Within PBEsol, LaIrO<sub>4</sub> [No. 14] is found to have a formation energy per atom of -1.93 eV per atom.